Compound, Space group, System, Theory, Remark, Result
clean monoclinic HfO2(-111) surface, -, "band of the Mo-O stretch of O bonded to Mo (one mode per cell) at the reacting site after the step MoF6 → MoF5* + F*, cell area 1.3 nm²", GGA-PBEsol, "such values missed their lab check in r2SCAN+rVV10; other bonds also changed, which the equation doesn't show; the product may have lower forms", harmonic wavenumber 1040 cm-1
non-crystalline ZrF4, -, "reaction Zr(NH3)* + NH3(g) → Zr(NH3)2* at a top Zr atom (originally bonded to 6 F), 1.39 nm² surface cell", HSE06-D3(BJ)//r²SCAN+rVV10, not checked against measurements; one site of one small amorphous model, reaction energy of the ligand's uptake -1.29 eV
"indium zinc oxide (amorphous, 2 In per 1 Zn)", -, "O atom (bonded to 4 In; 3.53 Å from the defect) at an O vacancy (charge +2; the missing O was bonded to 2 In and 2 Zn; nearest metals Zn at 2.0 Å, In at 2.2 Å, Zn at 2.3 Å, In at 2.4 Å and In at 3.6 Å)", LAK on r²SCAN geometries, such values missed their lab check; a learned potential made the glass; includes a lasting rearrangement of the glass, quadrupole coupling C_Q of ¹⁷O 1.66 MHz
β-Si3N4(0001) with 6.0 NH2 and 6.0 NH per nm², -, "Si atom (in Cl4Si2; bonded to 3 Cl and Si) of the adsorbed product of the step N-Si(SiCl3)Cl2* + H → N-Si(SiCl3)Cl* + HCl (earlier: Si2Cl6 binds at N-H and loses Cl as HCl; SiCl3 = trichlorosilyl), coverage 0.67 per nm²", PBEsol ΔSCF on r²SCAN+rVV10 geometries, not checked against measurements; the product may have lower forms, core-level Si 2p3/2 binding-energy shift (relative to Si bonded to 3 Cl and Si in gaseous Si2Cl6) -2.24 eV
interstitial H in amorphous In2O3 (in cells of 150 atoms), -, "150-atom supercell, sample 1", HSE, "a learned potential made the glass; the activation energy is too high, to judge by measurements on In-Ga-Zn oxides", long-range migration barrier from the deepest site (charge +1) 1.29 eV
Ir, Fm-3m, "randomly placed V atoms on Ir sites, 12.0 per 100 lattice sites", GGA-PBEsol, -, density 20.9 g/cm³; volume change from the perfect crystal with as many sites (uncertain by 0.5 points or more) -1.3 %
the reaction Ru(tmm)(CO)3* → Ru(CO)3* + tmm* on Ru(10-15) precovered with 2.4 tmm per nm², -, "1.69 nm² cell, tmm: trimethylenemethane", harmonic transition-state theory on rev-vdW-DF2, "this method missed its lab check on clean surfaces' barriers; the barrier may be far too high, as the path may not begin at the reactant's lowest pose; may be too fast, as any rise to the separated fragments isn't counted", "log10 of the reaction probability per collision from the gas (300 °C, if the layer doesn't block it) 0.0"
Cu(CH3C(CH2)CH3) adsorbed on Al/Cu-terminated η2-CuAl(001) (axes b < c < a), -, -, r²SCAN+rVV10//rev-vdW-DF2, the same calculation in rev-vdW-DF2 missed its lab check, "formation energy (against Cu(s), CH4(g) and H2(g)) 3.25 eV"
ordered In0.5Al0.5P, P-4m2, "antimony replacing indium (Sb_In), Δμi = 0 for all elements, relative to the elemental phases", rev-vdW-DF2 with HSE06 band edges, not checked against measurements, formation energy with Fermi level in mid gap 2.05 eV; most stable charge with Fermi level in mid gap 1 e
amorphous In-Ga-Zn-O (In:Ga:Zn = 3:1:1), -, "O atom (bonded to 3 In and 1 Zn; 3.46 Å from the defect) at interstitial H (charge -1; as H on metal; nearest metals Zn at 1.6 Å, In at 2.0 Å, In at 2.7 Å, Ga at 3.1 Å and In at 3.4 Å)", r²SCAN, "not checked against measurements; a learned potential made the glass; usually not the lowest form at this charge; without the cell's charged background, about 0.2 eV higher per unit of positive charge; with the core hole its sign may differ", initial-state O 1s binding-energy shift (relative to its element's mean in the defect-free film) -0.09 eV; initial-state O 1s binding-energy shift (relative to the same atom without the defect) -0.16 eV
α-cristobalite SiO2(101) with a single-silanol density of 4.9 × 10^14 cm⁻², -, "etch step (*NH)3SiF + HF(g) + HF(g) → (*NH)2SiF2 + *NH2 + HF(g) (HF breaking the Si-N back bond, with a second HF as the proton's relay; NH in place of three of the site's O neighbours), 1.63 nm² surface cell", rev-vdW-DF2//r²SCAN+rVV10, r2SCAN+rVV10 missed its lab check on barriers; a higher saddle may lie on the way; the saddle covers only a later part of the step, activation barrier (from the adsorbed state) 0.55 eV; transition-state energy (relative to the separated reactants) -0.56 eV
gaseous In(SiH3)2, -, name: bis(silyl)indium, binary-encounter-Bethe (BEB) theory on Hartree-Fock orbitals with an ωB97M-V threshold, this method missed its lab check, peak total electron-impact ionization cross section 13.7 Å²
Si dangling bond (backed by two Si and one O) with added H near the interface of SiO2 on Si0.75Ge0.25(001) strained to Si, -, at a depth of 0.8 Å in the Si0.75Ge0.25 from interface 2, r²SCAN, one site in one model; a lower structure may be missing; the same calculation in HSE06 missed its lab check, binding energy (positive if bound) relative to a free H atom (charge 0 before and after) 3.36 eV; binding energy (positive if bound) relative to a free H atom (Fermi level at the VBM of Si0.75Ge0.25) 3.30 eV; binding energy (positive if bound) relative to a free H atom (Fermi level at mid-gap of Si0.75Ge0.25) 3.36 eV; binding energy (positive if bound) relative to a free H atom (Fermi level at the CBM of Si0.75Ge0.25) 3.36 eV
amorphous In-Ga-Zn oxide (In:Ga:Zn = 3:2:1), -, "O atom (bonded to 4 In; 3.33 Å from the defect) at an O vacancy (charge 0; the missing O was bonded to 3 In; nearest metals In at 1.9 Å, In at 1.9 Å, In at 2.5 Å, In at 3.0 Å and Ga at 3.4 Å)", LAK on r²SCAN geometries, such values missed their lab check; a learned potential made the glass, quadrupole coupling C_Q of ¹⁷O -1.87 MHz
"indium gallium oxide (amorphous, 3 In per 1 Ga)", -, "O atom (bonded to 2 In and 1 Ga at 1.82 to 2.20 Å), pristine, quenched model 7", LAK on r²SCAN geometries, such values missed their lab check; a learned potential made the glass, quadrupole coupling C_Q of ¹⁷O 3.43 MHz
m-zirconium oxide, -, "vacancy–silicon defect pair (V_O–Si_Zr), charge +2, at a 4-fold site of O and a 3-fold site of O, C1 symmetry, local vibrational mode: the highest of 2, mainly a stretch of O-Si", r²SCAN, "its lab check passed, but had no case like this; may lie within the host's longitudinal optical band", harmonic wavenumber 848 cm-1; harmonic wavenumber (³⁰Si in place of ²⁸Si at the defect's Si) 843 cm-1; harmonic wavenumber (¹⁸O in place of ¹⁶O at an O 1.66 Å from the defect's Si) 816 cm-1
Si2N2O, Cmc21, "B on Si's site next to N on O's site, charge 0, spin 1, about C1 symmetry, nucleus: Si with 4 N at 1.70 to 1.80 Å, 1.8 Å from the atom with the most spin", HSE, the isotropic part lacks core polarization, principal ²⁹Si hyperfine value (smallest in size) 20.7 MHz; principal ²⁹Si hyperfine value (middle in size) 21.9 MHz; principal ²⁹Si hyperfine value (largest in size) 22.3 MHz
Os2Al3 intermetallic, I4/mmm, "free-standing (101) nanofilm (thickness 1.88 nm), atomic layers: 31, termination: Al on both faces, as-cut spacing to next Al layer: 0.59 Å, temperature: 300 K, transport direction: [010]", PBEsol + non-self-consistent spin-orbit coupling on rescaled r²SCAN geometries, "not checked against measurements; functionals differ widely on its moments; run without spin, though it may be magnetic", ballistic conductance per width 11.8 G₀/nm; ballistic conductance per cross-sectional area 0.485 ×10¹⁵ S/m²; ratio to the bulk's ballistic conductance per area 0.858; ratio to the bulk's conductivity (at the same constant relaxation time) 0.653
the reaction CH3CH2CH3* → CH3CHCH3* + H* on Ni/Si-terminated NiSi(010) (axes b < a < c), -, -, harmonic transition-state theory on rev-vdW-DF2, this method missed its lab check on barriers, "log10 of the forward rate constant in s⁻¹ (200 °C) 0.7; log10 of the forward rate constant in s⁻¹ (300 °C) 2.6; log10 of the forward rate constant in s⁻¹ (400 °C) 4.0; log10 of the backward rate constant in s⁻¹ (300 °C, per site at unit coverages) -1.3; log10 of the reaction probability per collision from the gas (300 °C) -9.9"
adsorbed platinum cluster of 3 atoms on single-layer MoSe2, -, "adsorption only, no surface reaction", GGA-PBEsol, the same calculation in r2SCAN+rVV10 missed its lab check, energy of the heaped or upright form less the flat-lying form -0.86 eV
"gallium zinc oxide (amorphous, 1 Ga per 5 Zn)", -, "Zn atom (neighbours O at 1.93, 2.08 and 2.09 Å; H at 1.63 and 2.19 Å; nearest metal Zn at 2.72 Å; 1.63 Å from the defect) at an O vacancy holding two H (charge 0; as two H on metals; the missing O was bonded to 4 Zn; nearest metals Zn at 2.0 Å, Zn at 2.1 Å, Zn at 2.4 Å, Zn at 2.8 Å and Zn at 2.9 Å)", LAK on r²SCAN geometries, such values missed their lab check; a learned potential made the glass; includes a lasting rearrangement of the glass, quadrupole coupling C_Q of ⁶⁷Zn -22.4 MHz; field-gradient asymmetry η 0.77
amorphous In-Ga-Zn-O (In:Ga:Zn = 1:3:6), -, "Zn atom (bonded to 4 O; 2.52 Å from the defect) at an O vacancy holding one H (charge -1; as H on metal; the missing O was bonded to 2 Ga and 1 Zn; nearest metals Ga at 1.7 Å, Zn at 1.9 Å, Ga at 2.5 Å, Zn at 3.2 Å and Ga at 3.3 Å)", HSE06 on r²SCAN geometries, "such values missed their lab check; a learned potential made the glass; it may ionize in a larger cell; metals trap two of the electrons, and in HSE06 such forms are almost never as stable as charge +1; the sign means little, as η is near 1", quadrupole coupling C_Q of ⁶⁷Zn -35.6 MHz
HfZrO4, P-1, "Li on Zr's site, an ordered alloy", HSE, -, "distance from the Li atom to its nearest neighbour, O (charge -3) 1.92 Å; displacement of the Li atom from the lattice site (charge -3) 0.25 Å"
Cu-for-Co substitution at the coincidence-site-lattice interface of CoSi2(111) (Si-terminated) and Ru(0001), -, "0.86 nm² of interface per solute atom, supercell with 7:13 surface cells, rotation angle 5.2°, in-plane strains in Ru of 2% and 2%", RPBE, "not checked against measurements; an idealized interface, with no sites tried inside the Ru", segregation energy from a substitutional site in bulk CoSi2 (negative if bound) (most stable site) -0.33 eV